formula	space group	theory	remark	result
MgSiPAs	I212121, No. 24	DFT-LDA	-	hole mass (harmonic mean over directions) 0.279 m_e
BaPb5HfO8	Immm, No. 71	r2SCAN meta-GGA	-	hole mass (harmonic mean over directions) 0.403 m_e
V2Se3SN6Cl4	P1, No. 1	rev-vdW-DF2	-	hole mass (harmonic mean over directions) 2.247 m_e; energy of mixing from VS2N3Cl2 and VSe2N3Cl2 in the P-1 structure -7.542 meV/atom
ThTlAuS3	Cmcm, No. 63	TM	-	hole mass (harmonic mean over directions) 0.809 m_e; median energy of the optical transitions 4.534 eV
Pb2SnSeTe2	P3m1, No. 156	MS0	doubtful	hole mass (harmonic mean over directions) 0.077 m_e
Ca3HfSn2N6	C2/m, No. 12	DFT (PBEsol)	-	hole mass (harmonic mean over directions) 0.513 m_e; shear modulus (Hill average) 103.3 GPa; Young's modulus (Hill average) 255.1 GPa; highest zone-centre vibration of the computed cell 599.8 cm⁻¹; energy of mixing from CaHfN2 and CaSnN2 in the R-3m structure 57.85 meV/atom; Poisson's ratio (Hill average) 0.235
ordered In0.6Al0.4P0.8As0.2	C2, No. 5	DFT (PBEsol)	-	hole mass (harmonic mean over directions) 0.212 m_e; shear modulus (Hill average) 36.11 GPa; Young's modulus (Hill average) 92.80 GPa; Poisson's ratio (Hill average) 0.285; Vickers hardness (empirical estimate) 5.453 GPa
ordered Ga0.6Al0.4As0.8Sb0.2	Cm, No. 8	DFT (PBEsol)	-	hole mass (harmonic mean over directions) 0.126 m_e
Sn2SiTe3S	Cm	r2SCAN meta-GGA	-	hole mass (harmonic mean over directions) 0.230 m_e
Rb2PdCl3I	Amm2, No. 38	DFT (PBEsol)	doubtful	hole mass (harmonic mean over directions) 1.907 m_e
LaLu2NbO7	Cmcm, No. 63	r2SCAN meta-GGA	doubtful: the cell isn't fully relaxed	hole mass (harmonic mean over directions) 1.768 m_e; energy of mixing from La3NbO7 and Lu3NbO7 in the Cmcm structure -40.81 meV/atom
Cd4MgZn3O8	P1	DFT-LDA	doubtful: the gap is so narrow that the bands may be inverted	hole mass (harmonic mean over directions) 0.219 m_e
NaAgBi2W4O16	Cm, No. 8	r2SCAN meta-GGA	doubtful: two programs disagree under PBEsol	hole mass (harmonic mean over directions) 3.382 m_e
RbBrF6	R-3m, No. 166	HSE06 hybrid DFT	-	hole mass (harmonic mean over directions) 4.804 m_e
Cs2ZnSnTe4	I-42m, No. 121	r2SCAN+D3(BJ)+SOC	-	hole mass (harmonic mean over directions) 0.469 m_e
CsMgTlTe2	C2/m, No. 12	AM05	-	hole mass (harmonic mean over directions) 2.163 m_e
ordered In0.8Al0.2As0.6Sb0.4	Cm, No. 8	HSE06 hybrid DFT	doubtful: the gap is so narrow that the bands may be inverted	hole mass (harmonic mean over directions) 0.277 m_e
Pb3GeSe4	Pm, No. 6	r2SCAN+rVV10	-	hole mass (harmonic mean over directions) 0.391 m_e; shear modulus (Hill average) 12.72 GPa; Young's modulus (Hill average) 32.62 GPa; highest zone-centre vibration of the computed cell 216.7 cm⁻¹; energy of mixing from GeSe and PbSe in the R-3m structure 23.33 meV/atom; Poisson's ratio (Hill average) 0.283
ordered Ga0.25Al0.75As0.5Sb0.5	Cm, No. 8	MS2	-	hole mass (harmonic mean over directions) 0.202 m_e
ordered Zr0.25Ti0.75NiGe	P-43m, No. 215	DFT (PBEsol)	-	hole mass (harmonic mean over directions) 0.805 m_e; shear modulus (Hill average) 89.28 GPa; Young's modulus (Hill average) 225.3 GPa; highest zone-centre vibration of the computed cell 296.1 cm⁻¹; energy of mixing from TiNiGe and ZrNiGe in the F-43m structure 15.82 meV/atom; Poisson's ratio (Hill average) 0.262
PbSbO2I	Cmcm, No. 63	r2SCAN meta-GGA	doubtful	hole mass (harmonic mean over directions) 0.902 m_e
In3AsSSe2	Pmn21, No. 31	r2SCAN meta-GGA	-	hole mass (harmonic mean over directions) 1.130 m_e
PbSn5Se5S	Cm, No. 8	r2SCAN meta-GGA	doubtful: the gap is so narrow that the bands may be inverted	hole mass (harmonic mean over directions) 0.296 m_e
In2GaP2Sb	Cm	r2SCAN meta-GGA	doubtful	hole mass (harmonic mean over directions) 0.090 m_e